Simulation summary

When the YSc2N3(100) surface in Pmmn, orthorhombic (slab thickness = 9.7 Å) is calculated with BEEF-vdW (remark: doubtful: it includes the strain energy of another functional's geometry), the surface energy is 2.3 J/m². We ran MS-B86bl on a Cl dopant on a Se site in TaMo3S6Se2 in P-6m2, hexagonal (substitution level 1/8) and found that its density of states within about 0.4 eV of the Fermi level is 0.155 states/eV per atom.